{"compound": "CdPbAs2", "space_group": "P-4m2", "system": "on the lattice of CdSnAs2", "method": "r²SCAN", "calculated VBM–CBM gap [eV]": 0.00}
{"compound": "BiSnLi", "space_group": "No. 166", "method": "HSEsol", "calculated VBM–CBM gap [eV]": 0.00}
{"compound": "Zr2LaKO6", "space_group": "No. 44", "method": "RS-DDH", "calculated VBM–CBM gap [eV]": 5.70}
{"compound": "CoMn2Ge", "space_group": "No. 216", "system": "+1.5% uniaxial strain along [001]", "method": "PBEsol+DMFT", "calculated VBM–CBM gap [eV]": 0.00}